Computed values

compound  symmetry  system  method  remark  result
triclinic Br2I2SW  P1  -  hybrid DFT (HSE06)  doubtful: it includes the strain energy of another functional's geometry  formation energy -0.36 eV atom⁻¹
tetragonal intermetallic Sc4Au3Cu  P4/mmm  +1.5% biaxial strain in the (001) plane  DFT (r2SCAN)  -  electronic DOS in a window of about ±0.2 eV centered on the Fermi energy 0.658 states/eV per atom; average in-plane normal stress (+ tensile, − compressive) 2.287 GPa
HfTiVTa2C5  Pm  +1.6% biaxial strain in the (001) plane  DFT (r2SCAN)  -  electronic DOS in a window of about ±0.4 eV centered on the Fermi energy 0.315 states/eV per atom; energy relative to the unstrained structure 10.04 meV atom⁻¹; average in-plane normal stress (+ tensile, − compressive) 9.046 GPa
CrSe  P63/mmc  -  RPA@PBEsol  doubtful: it includes the strain energy of another functional's geometry  formation energy -0.42 eV atom⁻¹
tetragonal intermetallic RhNi3Cu4  I4/mmm  -  DFT (PBEsol)  -  electronic DOS in a window of about ±0.2 eV centered on the Fermi energy 1.401 states/eV per atom; spin polarization near the Fermi level -44.94 %; G_VRH 67.88 GPa; Hill-averaged Young's modulus 183.2 GPa; stiffness matrix element C11 250.6 GPa; stiffness matrix element C12 183.5 GPa
Rh5Pd4  I4/mmm  -  MACE-MPA-0 (machine-learned potential)  -  average volume per atom 14.7 Å³ per atom
rhombohedral magnesium copper silicide (Mg2Cu3Si)  R-3m  -  DFT (PBEsol)  -  electronic DOS in a window of about ±0.2 eV centered on the Fermi energy 0.254 states/eV per atom
cubic perovskite KNbO3  -  -  WC  -  effective mass of electrons 0.38 m_0
orthorhombic AsCNb3  Cmcm  on the lattice of V3CAs  N12  -  electronic DOS in a window of about ±0.2 eV centered on the Fermi energy 0.412 states/eV per atom
monoclinic gold manganese sulfide (AuMnS2)  P2/c  -  DFT (PBEsol)  -  calculated Eg 0.00 eV
TiNi6Bi  P4/mmm  -  TPSS  doubtful: it includes the strain energy of another functional's geometry  formation energy -0.16 eV atom⁻¹
monoclinic CHN5O3  Cc  -2.4% uniaxial strain along [001]  r2SCAN+D3(BJ)  doubtful  direction-averaged hole mass mh (harmonic mean) 3.988 m_0